DFT results

[HSE06 ΔSCF on r2SCAN+rVV10 geometries] (0001) face of beta-Si3N4 bearing 6.0 NH2 and 6.0 NH species per square nanometre, surface N atom (bonded to 2 H and Si, and to Hf of the adsorbate; donating an H bond to N; 0.1 Å above the adsorbate-free surface's top heavy atom; one of 3 alike) beside the adsorbed product of the step N-HfCl3* + N2H4 → N-HfCl2(NHNH2)* + HCl (earlier: HfCl4 binds at N-H and loses Cl as HCl), θ = 0.67 nm⁻² (remark: its lab check passed, but had no case like this; the product may have lower forms): N 1s BE (vs. E_vac of the adsorbate-free surface, one-point calibration to experiment) = 402.44 eV, XPS chemical shift of N 1s from the substrate component = 2.01 eV